Calculated properties

[DFT-r2SCAN] Ti2Ir3Al (P-3m1), (01-12) surface: γ_surf = 1.5 J m⁻²
[DFT-r2SCAN] ZnB6N6 (P-62m), (0001) surface: γ_surf = 0.1 J m⁻²
[DFT-r2SCAN] tetragonal In₂S₂Se(110) (I4₁md, no. 109): γ_surf = 0.4 J m⁻²
[DFT-r2SCAN] monoclinic CoNiTe₄ (P2/m, no. 10): E_form = -0.2 eV per atom
[DFT-r2SCAN] trigonal As₂O₈Ra₃ (P3̄, no. 147) (remark: without LO-TO splitting): top zone-centre optical mode = 891 cm^-1
[DFT-r2SCAN] monoclinic O₆TlUV (P2₁/c, no. 14): E_form = -2.7 eV per atom
[r2SCAN+rVV10] cubic BeCd₃Te₄ (P4̄3m, no. 215): ρ_calc = 5.71 g cm⁻³, energy relative to competing phases = 30 meV per atom, cohesive energy (E_coh) = 2.71 eV per atom
[DFT-r2SCAN] tetragonal BaC₂Si₄Ta₄Th (P4/mmm, no. 123): mean atomic volume = 18 Å3/atom